* rhombohedral Li2CaPbCl6 [#146], +1.5% axial strain in the [0001] direction: r2SCAN-L computed bandgap 4.5 eV